Simulation summary

LiBa2ReN4 [P21/m]; MN15; theoretical largest energy gap near the Fermi level: 4.076 eV; theoretical occupied-unoccupied gap: 4.076 eV
RbKCd2As2 [P-3m1]; PBEsol; theoretical occupied-unoccupied gap: 0.000 eV
Cs$_2$KHSe$_2$O$_8$ [C2/m, monoclinic]; vdW-DF-cx; theoretical bandgap energy: 3.29 eV
NbIrZn [P$\bar{6}$2m, hexagonal], point defect Li$_{Zn}$, 1/9 substitution; HSE06 (remark: doubtful: the cell isn't fully relaxed); density of states N(E) averaged over approximately E$_F$ ± 0.4 eV: 0.439 states/eV per atom
Pt3Bi4Te2 [P31m], (10-10) surface, 6.1 Å film; HISS (remark: doubtful: it includes the strain energy of another functional's geometry); surface formation energy: 0.67 J m-2
LuBiO2 [R-3m]; HSE06; density of states N(E) averaged over approximately E$_F$ ± 0.2 eV: 0.099 states/eV per atom
Mg14InBi [P-6m2], Ag substituting for Mg (next to 1 Bi, 1 In and 10 Mg), 1 in 42; HSE06 (remark: doubtful); density of states N(E) averaged over approximately E$_F$ ± 0.4 eV: 0.348 states/eV per atom
PtPdNi$_2$Si$_2$ [P4mm, tetragonal], neutral point defect Pd$_{Si}$ (next to 4 Ni, 4 Pd and 1 Pt), calculated in a cell of 24 atoms; HISS; density of states N(E) averaged over approximately E$_F$ ± 0.4 eV: 0.324 states/eV per atom
Ta2AlC MAX phase [P63/mmc], (10-10) surface, 13.3 Å film; BEEF-vdW; WF: 4.41 eV
Nb5VMoMn [Amm2]; r²SCAN; atomic volume: 16.2 Å³ per atom
Y$_3$Cu$_2$ [Cmmm, orthorhombic], (110) surface plane, 8.5-Å-thick slab; r²SCAN; ⟨d$_{NN}$⟩: 2.678 Å; slab thickness d between the centres of the outermost atoms: 6.898 Å; minimum nearest-neighbour distance: 2.495 Å
Ti3Ga2O [P4132], Al substituting for Ga, 1 in 8; vdW-DF2 (remark: doubtful: it includes the strain energy of another functional's geometry); energy of substitution: -0.51 eV
Ca$_2$Ru$_3$O$_8$ [C2/m, monoclinic], (110) surface plane, 9.9-Å-thick slab; r²SCAN (remark: doubtful); spin polarization near the Fermi level: -67.73 %
Hf$_5$TaC$_6$ [C2/m, monoclinic]; r²SCAN; formation energy: -1.11 eV/atom
Y$_4$CoGa$_3$ [Pmm2, orthorhombic], neutral point defect V$_{Ga}$ (site 1 of 3), calculated in a cell of 32 atoms; r²SCAN (remark: doubtful: the result may have an error that comes from the set-up or the analysis); average outward displacement of the defect's nearest neighbors: 0.176 Å
Co$_4$ZnGa$_3$ [R$\bar{3}$m, rhombohedral], (11$\bar{2}$0) surface plane, 6.0-Å-thick slab; PBEsol; WF: 4.91 eV